{"formula": "hydroxylated (001) surface of anatase TiO2 with 4.7 terminal OH groups per nm²", "case": "surface Ti atom (bonded to 5 O, and to N of the adsorbate; 1.6 Å below the adsorbate-free surface's top heavy atom) beside intact adsorbed HNMe2, 0.78 nm⁻² coverage", "xc": "HSE06 ΔSCF on r2SCAN+rVV10 geometries", "remark": "the real surface's full reconstruction is left out; its calibration, in a metal, may not carry over; at best metastable, as a reacted form is lower; less sure for a transition metal in a compound", "Ti 2p3/2 BE (vs. E_vac of the adsorbate-free surface, one-point calibration to experiment) [eV]": 463.61}
{"formula": "TiN(100) (clean surface)", "case": "surface Ti atom (bonded to 5 N, and to Cl of the adsorbate; 0.1 Å below the adsorbate-free surface's top heavy atom; one of 2 alike) beside the adsorbed product of the step TiCl3* → TiCl2* + Cl* (earlier: TiCl4 dissociates at its bond to Cl), 0.86 nm⁻² coverage", "xc": "RPBE ΔSCF on r2SCAN+rVV10 geometries", "remark": "its lab check passed, but had no case like this; its calibration, in a metal, may not carry over; the product may have lower forms", "BE(Ti 2p3/2) relative to the Fermi edge with single-line experimental calibration [eV]": 454.84}
{"formula": "bare (-111) surface of monoclinic ZrO2", "case": "Ti atom (in I3Ti; bonded to 3 I, and to 2 O of the surface) of reacted TiI4 (split into I3Ti (on O and Zr) and I (on Zr)), 0.75 nm⁻² coverage", "xc": "r2SCAN ΔSCF on r2SCAN+rVV10 geometries", "remark": "its lab check passed, but had no case like this; its calibration, in a metal, may not carry over; other products may be lower; less sure, as electrons probably drifted into a level that the hole pulls down; less sure for a transition metal in a compound", "Ti 2p3/2 BE (vs. E_vac of the adsorbate-free surface, one-point calibration to experiment) [eV]": 462.10}
{"formula": "adsorbate-free Ti (0001) facet", "case": "surface Ti atom (bonded to 10 Ti, and to C, O and Co of the adsorbate; 0.3 Å below the adsorbate-free surface's top heavy atom) beside the adsorbed product of the step CoCp(CO)2 → Co(C5H5)(CO)* + CO*, 0.84 nm⁻² coverage", "xc": "RPBE ΔSCF on r2SCAN+rVV10 geometries", "remark": "its lab check passed, but had no case like this; the product may have lower forms", "BE(Ti 2p3/2) relative to the Fermi edge with single-line experimental calibration [eV]": 453.56, "Ti 2p3/2 relative binding energy (substrate line set to zero) [eV]": -0.17}
{"formula": "GaAs(110) (clean surface)", "case": "Ti atom (bonded to 4 Cl, and to As of the surface) of intact adsorbed TiCl4, 0.74 nm⁻² coverage", "xc": "r2SCAN ΔSCF on r2SCAN+rVV10 geometries", "remark": "its lab check passed, but had no case like this; its calibration, in a metal, may not carry over; less sure, as electrons probably drifted into a level that the hole pulls down; less sure for a transition metal in a compound", "Ti 2p3/2 BE (vs. E_vac of the adsorbate-free surface, one-point calibration to experiment) [eV]": 461.20}
{"formula": "β-Si3N4(0001) with 6.0 NH2 and 6.0 NH per nm²", "case": "Ti atom (in Cl3H5HfN3Ti; bonded to 2 N and 3 Cl, and to N of the surface) of the adsorbed product of the step Hf-N-H* + TiCl4 → Hf-N-TiCl3* + HCl (earlier: HfCl4 binds at N-H and loses Cl as HCl, then NH3 replaces the grafted group's Cl with NH2, releasing HCl (three times)), coverage 0.67 per nm²", "xc": "HSE06 ΔSCF on r2SCAN+rVV10 geometries", "remark": "its lab check passed, but had no case like this; its calibration, in a metal, may not carry over; the product may have lower forms; less sure, as electrons probably drifted into a level that the hole pulls down; less sure for a transition metal in a compound", "Ti 2p3/2 BE (vs. E_vac of the adsorbate-free surface, one-point calibration to experiment) [eV]": 460.63}
{"formula": "TiN(001)/a-SiO2/TiN(001) (+1.7 O/nm²)", "case": "Ti atom (bonded to 5 N at 2.01 to 2.16 Å and 1 F at 2.21 Å; bonded to the added F; in the electrode's outer plane) at F on O's site (2.0 Å into the amorphous SiO2 from the electrode's outer plane) in a stack", "xc": "LAK ΔSCF on r2SCAN geometries", "remark": "atoms' shifts narrowly missed their lab check; one small model of the interface", "Ti 2p3/2 CEBE (zero at E_F, scale calibrated to one measured line) [eV]": 455.27, "ΔBE of Ti 2p (reference: mean line inside the electrode, defect absent) [eV]": 0.30}
{"formula": "bare TiSi2 (001) substrate (C54 phase)", "case": "surface Ti atom (bonded to 8 Si, and to Br of the adsorbate; 0.1 Å above the adsorbate-free surface's top heavy atom; one of 2 alike) beside reacted SiBr4 (split into Br2Si (on Si and Ti) and 2 × Br (on Ti)), 0.64 nm⁻² coverage", "xc": "r2SCAN ΔSCF on r2SCAN+rVV10 geometries", "remark": "its lab check passed, but had no case like this; the thin slab distorts; the surface is metastable, as it has a lower form; its calibration, in a metal, may not carry over; other products may be lower", "BE(Ti 2p3/2) relative to the Fermi edge with single-line experimental calibration [eV]": 454.14}
{"formula": "dimerized Si(100) (2×1) with a monolayer of Cl, one on each dimer atom", "case": "Ti atom (in I3Ti; bonded to 3 I, and to Cl of the surface) of reacted TiI4 (split into ClI3Ti (with Cl from the slab, with no bond to the surface) and I (on Si)), 0.85 nm⁻² coverage", "xc": "PBEsol ΔSCF on r2SCAN+rVV10 geometries", "remark": "its lab check passed, but had no case like this; its calibration, in a metal, may not carry over; other products may be lower; less sure, as electrons probably drifted into a level that the hole pulls down; less sure for a transition metal in a compound", "Ti 2p3/2 BE (vs. E_vac of the adsorbate-free surface, one-point calibration to experiment) [eV]": 462.10}
{"formula": "pristine (010) facet of Pnma NiSi (smallest lattice constant b)", "case": "Ti atom (bonded to 4 I, and to 3 Si and 4 Ni of the surface) of intact adsorbed TiI4, 0.89 nm⁻² coverage", "xc": "RPBE ΔSCF on r2SCAN+rVV10 geometries", "remark": "its lab check passed, but had no case like this; the thin slab distorts; the surface is metastable, as it has a lower form; partly dissociated, with a bond stretched by over 18%; its calibration, in a metal, may not carry over; at best metastable, as a reacted form is lower; less sure for a transition metal in a compound", "BE(Ti 2p3/2) relative to the Fermi edge with single-line experimental calibration [eV]": 454.46}
{"formula": "adsorbate-free Co (0001) facet", "case": "Ti atom (bonded to 4 Cl, and to Co of the surface) of intact adsorbed TiCl4, 1.19 nm⁻² coverage", "xc": "RPBE ΔSCF on r2SCAN+rVV10 geometries", "remark": "its lab check passed, but had no case like this; its calibration, in a metal, may not carry over; about the mean of a spin-split line; less sure for a transition metal in a compound", "BE(Ti 2p3/2) relative to the Fermi edge with single-line experimental calibration [eV]": 454.34}